Calculated properties

formula & space group & method & excess enthalpy over a mechanical mixture of Imm2 Si$_3$GeSn$_2$ and Imm2 Si$_3$CSn$_2$ [meV/atom] \\
\hline
monoclinic Si$_6$GeCSn$_4$ & C2, monoclinic & HSE12 & -31.93 \\